First-principles data

PBEsol predicts that cubic CoHfRhSc in F-43m, #216 has an elastic constant C12 of 138.3 GPa, an elastic constant C44 of 60.27 GPa, a largest spin moment on one atom of 0.554 μB, a Poisson's ratio (Hill average) of 0.369, a longitudinal speed of sound in a polycrystal of 4.646 km/s and a transverse speed of sound in a polycrystal of 2.118 km/s.
TM gives the (100) surface plane of orthorhombic gallium tantalate (GaTaO$_4$) in Pna2$_1$, #33 (8.4 Å film) an ionization potential of 7.11 eV.
PBEsol gives cubic Ga$_{12}$Mn in Im-3, #204 a lowest optical phonon at the zone centre (negative if imaginary) of 82.82 cm⁻¹.
r2SCAN+D4 gives hexagonal Ag$_4$BaMg$_6$ in P-6m2, #187 (remark: doubtful: it includes the strain energy of another functional's geometry) a formation energy of -0.15 eV per atom.
PBEsol gives the (010) surface plane of monoclinic NbRh in P2$_1$/m, #11 (11.4 Å film) a density of states within about 0.2 eV of the Fermi level of 1.050 states/eV per atom.
LDA predicts that the (110) surface of Mg2ZnS2Se in Cmc21 (18.0 Å film) has a surface energy of 0.57 J/m².
r2SCAN predicts that a neutral sulfur-site vacancy (V$_{\mathrm{S}}$) (next to 3 Cd and 1 Mg) in orthorhombic ordered Mg$_{0.4}$Cd$_{0.6}$S in Imm2, #44 (30-atom cell, from the pure elements) has a formation energy of 3.27 eV.
OFR2 predicts that cubic Fe$_2$Gd in Fd-3m, #227 has a density of states within about 0.4 eV of the Fermi level of 1.037 states/eV per atom, a spin polarisation near the Fermi level of -33.19 % and a largest spin moment on one atom of 6.468 μB.